First-principles data

[r2SCAN+U] hexagonal TiLaAsO6 (P6322, hexagonal): E_form = -2.83 eV per atom